DFT results

crystal	case	theory	remark	log10 of the equilibrium fractional coverage by the intact molecule, ignoring reactions (250 °C)
clean copper (111) surface	tetrakis(dimethylamido)hafnium adsorbed on a full inhibitor layer of butanoic acid (bound by nPrCOOH → C4H7O2* + ½ H2; 6.1 per nm²), less one molecule per cell,, 1.48 nm² cell, gas at 10 Pa	transition-state theory on optB88-vdW//r2SCAN+rVV10	not checked against measurements; with estimated vibrations	-8.4